According to r2SCAN meta-GGA, oxygen vacancy near the a-HfO2/a-In3GaZn2O8 interface (at a depth of 2.9 Å in amorphous In3GaZn2O8 from interface 1, with 2 Ga and 2 In nearest neighbors, EF = E_VBM of a-In3GaZn2O8, relative to molecular O2) (remark: one site in one model; includes a wider rearrangement of the stack; not converged with the cell's size; a lower structure may be missing; not checked against measurements) has a formation energy (charge +2) of 0.35 eV.
At the r2SCAN+rVV10 level, CF2 on amorphous InGaZnO4 with 6.9 OH/nm² (molecular adsorbate, areal density 0.86 nm⁻²) (remark: one small patch, and a learned potential made the glass; the surface is metastable, as it has a lower form; a bond of the surface opens) shows a deformation energy of the surface of 2.15 eV, a deformation energy of the adsorbate of 0.26 eV, an interaction energy of the deformed adsorbate and surface of -4.96 eV, a nonlocal dispersion term of the adsorption energy of -0.21 eV, a zero-point energy change on adsorption of 0.11 eV and a highest harmonic wavenumber of the adsorbate of 1105 cm-1.
At the r2SCAN+rVV10 level, Sb-doped m-Hf0.5Zr0.5O2 (P21/c), 6.25 cat% Sb, with 1.56% compensating O vacancies (zero pressure, one Hf15Zr15Sb2O63 SQS) (remark: not checked against measurements) shows a Hill bulk modulus of 161 GPa and a Hill shear modulus of 91 GPa.
At the r2SCAN meta-GGA level, one additional H atom incorporated in an amorphous Ta2N matrix (single cell, highest saddle point on the lowest-barrier percolation path, Ta neighbors at 1.82, 1.83 and 1.87 Å) (remark: a learned potential made the glass) shows an imaginary vibrational frequency of H in the fixed host (lowest of three modes) of 652 cm⁻¹, a vibrational frequency of H in the fixed host (middle of three modes) of 1754 cm⁻¹ and a vibrational frequency of H in the fixed host (highest of three modes) of 1807 cm⁻¹.
At the r2SCAN+rVV10 level, a full inhibitor layer of diethyl disulfide (bound by Et2S2 → 2 C2H5S*) on bare molybdenum(110) (supercell area 1.54 nm², surface density 2.6 molecules per nm²) shows a work function of 2.66 eV.
According to PBE0-D3(BJ)//ωB97X-D3(BJ), the gas-phase dissociative electron attachment e⁻ + RhFCl2 → RhFCl + Cl⁻ (remark: not checked against measurements) has a thermochemical threshold energy at 0 K of -1.40 eV.
At the PBEsol ΔSCF on r2SCAN+rVV10 geometries level, a C atom (in C2H6N; bonded to 3 H and N; one of 2 alike) of reacted Ta(NMe2)5 (split into C8H24N4Ta (on W) and C2H6N (on W)) on clean (110) surface of tungsten (surface coverage 0.88 nm⁻²) (remark: not checked against measurements; other products may be lower) shows a core-level C 1s binding-energy shift (relative to C bonded to 3 H and N in gaseous Ta(NMe2)5, after adding the adsorbate-free surface's work function) of -0.38 eV.
At the r2SCAN meta-GGA level, hexagonal Ru in P6_3/mmc (uniaxial tension along [2-1-10] superimposed on a constant hydrostatic pressure of 8 GPa, other stress components relaxed, stress and strain relative to the hydrostatic state) shows a transverse strain (along [0001], at 13.8% tensile strain) of -3.3 % and a transverse strain (along [0001], at 15% tensile strain) of -3.8 %.
According to transition-state theory on ωB97M-V//r2SCAN+rVV10, the reaction [C2H3O2]* + Ta(NMe2)5 → NMe2* + [C2H3O2]Ta(NMe2)4 (Ta(NMe2)5 = pentakis(dimethylamido)tantalum) at a full inhibitor layer of acetic acid (bound by AcOH + OH* → C2H3O2* + H2O; 3.4 per nm²) on amorphous SiO2 with 4.1 OH/nm² (10 Pa gas pressure, 1.45 nm² cell) (remark: not checked against measurements; from a constrained structure, not a true saddle; one patch of a glass that a learned potential made; the slab has a lower form; with estimated vibrations) has a log10 of the rate constant of the reaction from the adsorbed state in s⁻¹ (250 °C) of -6.1.
At the r2SCAN+rVV10//rev-vdW-DF2 level, the reaction SiCl* + H* → HCl* + Si* on Si-terminated TiSi(210) (axes b < c < a) (remark: not checked against measurements) shows a reaction energy (each species adsorbed separately) of 0.92 eV.
According to rev-vdW-DF2, the reaction Ni(dmap)* → Ni(CH3N(CH3)CH2C(CH3)O)* + H* on Al/Ni-terminated NiAl(110) (dmap: 1-dimethylamino-2-propoxide) (remark: this method puts whole depositions too far uphill) has a reaction energy (each species adsorbed separately) of 0.75 eV.
According to rev-vdW-DF2, Co(CH2CHCH2) adsorbed on Si-terminated CoSi2(111) (remark: this method missed its lab check) has a formation energy (against Co(s), CH4(g) and H2(g)) of 1.66 eV.
According to r2SCAN meta-GGA, hexagonal Si3N4 in P6_3/m (β-Si3N4 type, [10-10] tension, other stress components relaxed) has a shortest Si-N distance (among the unstrained crystal's neighbours, at the highest stress) of 1.73 Å and a longest Si-N distance (among the unstrained crystal's neighbours, at the highest stress) of 2.10 Å.
At the B2GP-PLYP-D3(BJ)//ωB97X-D3(BJ) level, dissociative electron capture by gaseous RuS3 to give RuS2⁻ and atomic sulfur (remark: not checked against measurements; the double hybrid and the other functionals disagree; a ground state's spin is unsure) shows a thermochemical threshold energy at 0 K of 2.45 eV.
According to HSE06 hybrid DFT, the (N_i–N_i) defect complex in 4H-SiC (4H polytype, charge +1, spin 1/2, about C1 symmetry, nucleus: N with 1 C at 1.39 Å and 2 Si at 1.67 to 1.73 Å, part of the defect, 2.14 Å from the atom with the most spin) (remark: this charge is never the stable one) has a principal ¹⁴N hyperfine value (smallest in size) of -2.44 MHz, a principal ¹⁴N hyperfine value (middle in size) of -2.68 MHz, a principal ¹⁴N hyperfine value (largest in size) of 24.7 MHz and a core-polarization part of the isotropic ¹⁴N hyperfine coupling of -9.10 MHz.
At the rev-vdW-DF2 on r2SCAN+rVV10 geometries level, one CO2 molecule in amorphous SiOCN (hydrogen content 11 at.%, cell composition Si40O40N18C10H14) (most favorable site in one cell, center to nearest glass atom 2.89 Å before insertion, shortest contact after insertion 2.57 Å for O–H) (remark: not checked against measurements; the glass is a bond-switching model; for the intact gas, which may also react with the glass) shows a solution energy (from the free gas, negative if bound) of -0.46 eV.